transition-state theory on ωB97M-V//r2SCAN+rVV10 run on amorphous Al2O3 with 7.2 OH/nm², reaction O-H* + BCl3 → O-BCl2* + HCl, 1.11 nm² cell, gas at 10 Pa (remark: not checked against measurements; one patch of a glass that a learned potential made; other bonds change too; the slab has a lower form; with estimated vibrations) finished: activation energy from the local Arrhenius slope for gaseous product desorption at 250 °C = 0.41 eV, log10 of the desorption rate constant of the gaseous product in s⁻¹ at 250 °C = 11.4
transition-state theory on r2SCAN+rVV10 run on amorphous TiO2 with 4.1 OH/nm², reaction [C4H9S]* + MoO2Cl2 → Cl* + [C4H9S]MoO2Cl at a full inhibitor layer of butanethiol (bound by BuSH + OH* → C4H9S* + H2O; 2.7 per nm²), 1.46 nm² cell, gas at 10 Pa (remark: not checked against measurements; in the adsorbed product the ligand only bridges to the surface; one patch of a glass that a learned potential made; with estimated vibrations) finished: activation energy from the local Arrhenius slope for gaseous product desorption at 400 °C = 1.43 eV, log10 of the attempt frequency for desorption of the volatile product in s⁻¹ at 400 °C = 19.5, log10 of the desorption rate constant of the gaseous product in s⁻¹ at 400 °C = 8.8
transition-state theory on r2SCAN+rVV10 run on bare Cu(111), reaction CH3S* + H2 → MeSH + H* at a full inhibitor layer of methanethiol (bound by MeSH → CH3S* + ½ H2; 6.1 per nm²), 1.48 nm² cell, gas at 10 Pa (remark: this method missed its lab check on layers' densities and losses) finished: activation energy from the local Arrhenius slope for gaseous product desorption at 250 °C = 0.56 eV, log10 of the attempt frequency for desorption of the volatile product in s⁻¹ at 250 °C = 16.4, log10 of the desorption rate constant of the gaseous product in s⁻¹ at 250 °C = 10.9
transition-state theory on r2SCAN+rVV10 run on methylated amorphous SiO2 (a model of SiOCH), with 2.8 Si-CH3 and 1.4 OH per nm², carrying the product of O-H* + Ru(C6H6)(chd) → O-Ru(C6H6)(chd·H)*, reaction Ru(C6H6)(chd·H)* + H2 → Ru(chd·H)(H2)* + C6H6 (with further changes of bonds), 1.45 nm² cell, gas at 10 Pa (remark: not checked against measurements; one patch of a glass that a learned potential made; other bonds change too; the slab may have a lower form) finished: activation energy from the local Arrhenius slope for gaseous product desorption at 250 °C = 0.43 eV, log10 of the attempt frequency for desorption of the volatile product in s⁻¹ at 250 °C = 15.8, log10 of the desorption rate constant of the gaseous product in s⁻¹ at 250 °C = 11.7
transition-state theory on ωB97M-V//r2SCAN+rVV10 run on a-Si3N4 with an areal density of 4.3 per nm² for NH2 and 4.3 per nm² for NH, reaction [C5H7O2]* + TiCl4 → Cl* + [C5H7O2]TiCl3 at a full inhibitor layer of acetylacetone (enol) (bound by Hacac + NH2* → C5H7O2* + NH3; 3.4 per nm²), 1.16 nm² cell, gas at 10 Pa (remark: not checked against measurements; its edge-sharing tetrahedra may be unusually reactive; one patch of a glass that a learned potential made; the slab has a lower form; with estimated vibrations) finished: activation energy from the local Arrhenius slope for gaseous product desorption at 250 °C = 0.95 eV, log10 of the desorption rate constant of the gaseous product in s⁻¹ at 250 °C = 10.2
transition-state theory on HSE06-D3(BJ)//r2SCAN+rVV10 run on amorphous MoO3 with an OH density of 4.1 nm⁻², as a model of native Mo oxide, reaction O-H* + Hf(NMe2)4 → O-Hf(NMe2)3* + HNMe2 (Hf(NMe2)4 = tetrakis(dimethylamido)hafnium), 1.46 nm² cell, gas at 10 Pa (remark: not checked against measurements; a structure isn't fully relaxed; an upper limit; its electronic state is in doubt; one patch of a glass that a learned potential made; the path was followed in a higher electronic state) finished: activation energy from the local Arrhenius slope for gaseous product desorption at 250 °C = 1.17 eV, log10 of the desorption rate constant of the gaseous product in s⁻¹ at 250 °C = 7.5
transition-state theory on r2SCAN+rVV10 run on amorphous HfO2 with 6.7 OH per nm², reaction O-H* + Ru(EtCp)(dmpd) → O-Ru(EtCp)* + Hdmpd (Ru(EtCp)(dmpd) = (2,4-dimethylpentadienyl)(ethylcyclopentadienyl)ruthenium), 1.19 nm² cell, gas at 10 Pa (remark: not checked against measurements; one patch of a glass that a learned potential made) finished: activation energy from the local Arrhenius slope for gaseous product desorption at 250 °C = 1.11 eV, log10 of the attempt frequency for desorption of the volatile product in s⁻¹ at 250 °C = 20.1, log10 of the desorption rate constant of the gaseous product in s⁻¹ at 250 °C = 9.4
transition-state theory on HSE06-D3(BJ)//r2SCAN+rVV10 run on AlN(0001) with a mixed 3:1 NH2:NH3 termination, one group on every top Al atom, reaction N-H* + MoO2Br2 → N-MoO2Br* + HBr, 1.00 nm² cell, gas at 10 Pa (remark: not checked against measurements; the adsorbed by-product has given its proton to another atom; the polar slab has an unscreened field) finished: activation energy from the local Arrhenius slope for gaseous product desorption at 250 °C = 0.58 eV, log10 of the desorption rate constant of the gaseous product in s⁻¹ at 250 °C = 10.2
transition-state theory on r2SCAN+rVV10 run on amorphous WO3 surface bearing 4.1 OH groups per square nanometer, a model of the native oxide on W metal, reaction O-H* + RuCpEt(CO)2 → O-Ru(C5H5)(CO)2* + C2H6 (RuCpEt(CO)2 = dicarbonyl(cyclopentadienyl)(ethyl)ruthenium), 1.46 nm² cell, gas at 10 Pa (remark: not checked against measurements; one patch of a glass that a learned potential made) finished: activation energy from the local Arrhenius slope for gaseous product desorption at 250 °C = 0.19 eV, log10 of the attempt frequency for desorption of the volatile product in s⁻¹ at 250 °C = 13.8, log10 of the desorption rate constant of the gaseous product in s⁻¹ at 250 °C = 12.0
transition-state theory on r2SCAN+rVV10 run on Si0.5Ge0.5(100), with OH on each dimer's Si and H on its Ge, on alternate sides of the row, reaction OH* + BuSH → SBu* + H2O (BuSH = butanethiol), 1.22 nm² cell, gas at 10 Pa (remark: not checked against measurements; one random arrangement of the alloy; with estimated vibrations) finished: activation energy from the local Arrhenius slope for gaseous product desorption at 250 °C = 0.42 eV, log10 of the attempt frequency for desorption of the volatile product in s⁻¹ at 250 °C = 16.5, log10 of the desorption rate constant of the gaseous product in s⁻¹ at 250 °C = 12.4
transition-state theory on r2SCAN+rVV10 run on wurtzite CoO(0001) with 5.7 bridging OH per nm² (a model of native cobalt oxide), reaction RuCp2 → C10H9Ru* + H* (by C-H scission, and then H2O leaves to the gas, taking the surface's OH with it; RuCp2 = bis(cyclopentadienyl)ruthenium), 1.40 nm² cell, gas at 10 Pa (remark: not checked against measurements) finished: activation energy from the local Arrhenius slope for gaseous product desorption at 250 °C = 1.00 eV, log10 of the attempt frequency for desorption of the volatile product in s⁻¹ at 250 °C = 16.7, log10 of the desorption rate constant of the gaseous product in s⁻¹ at 250 °C = 7.1
transition-state theory on r2SCAN+rVV10 run on clean Pt(111) surface, reaction [C2H5O]* + Ru(tmm)(CO)3 → [C2H5O]Ru(tmm)(CO)2* + CO (Ru(tmm)(CO)3 = tricarbonyl(trimethylenemethane)ruthenium) at a full inhibitor layer of ethanol (bound by EtOH → C2H5O* + ½ H2; 4.2 per nm²), 1.67 nm² cell, gas at 10 Pa (remark: not checked against measurements; the reference layer relaxed to a lower form; with estimated vibrations) finished: activation energy from the local Arrhenius slope for gaseous product desorption at 250 °C = 0.25 eV, log10 of the attempt frequency for desorption of the volatile product in s⁻¹ at 250 °C = 15.3, log10 of the desorption rate constant of the gaseous product in s⁻¹ at 250 °C = 12.9
transition-state theory on optB88-vdW//r2SCAN+rVV10 run on bare (100) face of TiN, reaction C5H7O2* + H2O → Hacac + OH* at a full inhibitor layer of acetylacetone (enol) (bound by Hacac → C5H7O2* + ½ H2; 3.4 per nm²), 1.78 nm² cell, gas at 10 Pa (remark: r2SCAN+rVV10 missed its lab check on layers' densities and losses) finished: activation energy from the local Arrhenius slope for gaseous product desorption at 250 °C = 1.07 eV, log10 of the desorption rate constant of the gaseous product in s⁻¹ at 250 °C = 9.2
transition-state theory on r2SCAN+rVV10 run on amorphous Ta2O5 with 4.7 OH/nm², reaction [C2H5O]* + MoO2Cl2 → Cl* + [C2H5O]MoO2Cl at a full inhibitor layer of ethanol (bound by EtOH + OH* → C2H5O* + H2O; 4.7 per nm²), less one molecule per cell,, 1.27 nm² cell, gas at 10 Pa (remark: not checked against measurements; in the adsorbed product the ligand only bridges to the surface; one patch of a glass that a learned potential made; the slab has a lower form; with estimated vibrations) finished: activation energy from the local Arrhenius slope for gaseous product desorption at 400 °C = 0.93 eV, log10 of the attempt frequency for desorption of the volatile product in s⁻¹ at 400 °C = 20.0, log10 of the desorption rate constant of the gaseous product in s⁻¹ at 400 °C = 13.1
transition-state theory on optB88-vdW//r2SCAN+rVV10 run on amorphous RuO2 film on Ru(0001) bearing 3.8 OH/nm² (model of the native oxide on Ru), reaction O-H* + SiMe3(NMe2) → O-SiMe3* + HNMe2 (SiMe3(NMe2) = (dimethylamino)trimethylsilane), 1.57 nm² cell, gas at 10 Pa (remark: not checked against measurements; its electronic state is in doubt; one patch of a glass that a learned potential made; other bonds change too; with estimated vibrations) finished: activation energy from the local Arrhenius slope for gaseous product desorption at 250 °C = 1.35 eV, log10 of the desorption rate constant of the gaseous product in s⁻¹ at 250 °C = 5.4
transition-state theory on HSE06-D3(BJ)//r2SCAN+rVV10 run on native copper oxide modeled as Cu2O(100) with 5.6 bridging OH nm⁻², reaction C5H7O2* + H2 → Hacac + H* at a full inhibitor layer of acetylacetone (enol) (bound by Hacac + OH* → C5H7O2* + H2O; 2.8 per nm²), 1.43 nm² cell, gas at 10 Pa (remark: r2SCAN+rVV10 missed its lab check on layers' densities and losses) finished: activation energy from the local Arrhenius slope for gaseous product desorption at 250 °C = 0.52 eV, log10 of the desorption rate constant of the gaseous product in s⁻¹ at 250 °C = 12.6